Computed values

Q: What does DFT-PBEsol give for VTiSi2 in Cmmm?
A: The min. optical phonon freq. at Γ (imag. as negative) is 77.12 cm-1.

Task: estimate the rigid-ion Morse (force field) result for titanium(IV) oxide (TiO2) in #136 (cell parameters taken from SnO2).
Answer: min. optical phonon freq. at Γ (imag. as negative) 157.9 cm-1

Task: estimate the DFT-PBE result for Mg4SiGe in #123 (uniaxially strained by +3% along [100], zero transverse strain).
Answer: min. optical phonon freq. at Γ (imag. as negative) 125.6 cm-1

Q: What does SevenNet-0 (machine-learned potential) give for AlRu2Ti in #123 (uniaxially strained by +2% along [001])?
A: The min. optical phonon freq. at Γ (imag. as negative) is 104.8 cm-1.

Q: What does DFT-PBE give for PbZrCa2O6 in #123?
A: The min. optical phonon freq. at Γ (imag. as negative) is -239.3 cm-1.

Q: What does MACE-MPA-0 (machine-learned potential) give for Al2In3P2As3 in #160?
A: The min. optical phonon freq. at Γ (imag. as negative) is 34.85 cm-1.

Q: What does PET-OMat-S (machine-learned potential) give for Pt4GeSi3 in P21?
A: The min. optical phonon freq. at Γ (imag. as negative) is 41.63 cm-1.

Q: What does r²SCAN+rVV10 give for CuAu-ordered AISe (+3% biaxial strain parallel to (110))?
A: The min. optical phonon freq. at Γ (imag. as negative) is 16.47 cm-1.